Simulation summary

BiCuOS [C222₁] by r²SCAN shifted to the HSE06 gap => refractive index at long wavelengths 2.73, electronic permittivity 7.43, refractive index at 589 nm 3.03, birefringence at long wavelengths 0.065, birefringence at 589 nm 0.169, onset of direct absorption at 1 per μm 2.24 eV
PdPBr3 [C2/m] by r²SCAN+rVV10 shifted to the HSE06 gap => refractive index at long wavelengths 2.20, electronic permittivity 4.84, refractive index at 589 nm 2.37, birefringence at long wavelengths 0.269, birefringence at 589 nm 0.391, onset of direct absorption at 1 per μm 2.55 eV
Li₂GaMoF₈ [Cmmm] by r²SCAN+U shifted to the HSE06 gap => refractive index at long wavelengths 1.53, electronic permittivity 2.34, refractive index at 589 nm 1.54, birefringence at long wavelengths 0.047, birefringence at 589 nm 0.050, Abbe number 68
KO₂ [C2/c] by r²SCAN shifted to the HSE06 gap => refractive index at long wavelengths 1.48, electronic permittivity 2.20, refractive index at 589 nm 1.54, birefringence at long wavelengths 0.244, birefringence at 589 nm 0.371, onset of direct absorption at 1 per μm 2.83 eV; vs lab value: KO2 (α, tetragonal, I4/mmm): refractive index = 1.45
ThSe2Br2 [C2/m] by r²SCAN+rVV10 shifted to the HSE06 gap => refractive index at long wavelengths 2.22, electronic permittivity 4.92, refractive index at 589 nm 2.33, birefringence at long wavelengths 0.238, birefringence at 589 nm 0.291, onset of direct absorption at 1 per μm 2.80 eV
Cs3Pb2PaO6 [P-3m1] by r²SCAN shifted to the HSE06 gap => refractive index at long wavelengths 2.03, electronic permittivity 4.13, refractive index at 589 nm 2.11, birefringence at long wavelengths 0.044, birefringence at 589 nm 0.056, Abbe number 17
Ba₂ZnSbP [P2₁/m] by r²SCAN+rVV10 shifted to the HSE06 gap => refractive index at long wavelengths 3.04, electronic permittivity 9.22, refractive index at 589 nm 3.69, birefringence at long wavelengths 0.551, birefringence at 589 nm 0.873, onset of direct absorption at 1 per μm 1.41 eV
C₉H₁₃N₃OSSn [P2₁] by r²SCAN+rVV10 shifted to the HSE06 gap => refractive index at long wavelengths 1.78, electronic permittivity 3.17, refractive index at 589 nm 1.86, birefringence at long wavelengths 0.355, birefringence at 589 nm 0.491, Abbe number 9.6